Simulation summary

pucherite (bismuth vanadate), (0 1 0) slab | the study of adsorption in HSE06 (starting from r2SCAN's structures) | OH adsorption energy (HSE06): 2.61 eV
Ca5Sb4O15 in P-3c1, (0001) slab, slab: large | the study of adsorption in HSE06 (starting from r2SCAN's structures) | OH adsorption energy (HSE06): 2.11 eV